According to HSE06, Cs2CdSnBr6 (space group No. 225) has a theoretical VBM–CBM gap of 1.92 eV.